Simulation summary

CaRhPdGe2 (space group I-4m2)
functional: DFT-HSE06
calculated band gap: 0.00 eV

CaCd2SSe2 (space group Imm2)
functional: DFT-PBEsol
calculated band gap: 1.25 eV

PbZrN2 (space group R-3m)
functional: M08-HX
calculated band gap: 2.83 eV

CdGeAl2O5 (space group P3m1)
functional: DFT-HSE06
calculated band gap: 2.28 eV

Rb4KNaLi2Te4 (space group I-42m)
functional: TPSSh
calculated band gap: 2.88 eV

SnMg5Se4Te2 (space group P3m1)
functional: LC-ωPBE
calculated band gap: 5.48 eV

Rb2LiGaF6 (space group Fm-3m), cell parameters taken from K2LiGaF6
functional: DD-r2SCANH
calculated band gap: 12.64 eV

caesium lead chloride (space group Pm-3m), cell parameters taken from CsPbBr3
functional: HSE06@PBE
calculated band gap: 3.22 eV

Ba5Bi2OTe (space group P4/mmm)
functional: MN12-SX
calculated band gap: 1.00 eV

Sr2ZrO2Se2 (space group I4/mmm)
functional: DFT-HSE06
calculated band gap: 2.85 eV

LiAgPbN2 (space group P-4m2)
functional: r2SCAN+SOC
remark: doubtful: so small a gap may close between the k-points
calculated band gap: 0.03 eV

LiIn3P2Te2 (space group P-4m2)
functional: CAM-B3LYP
calculated band gap: 4.16 eV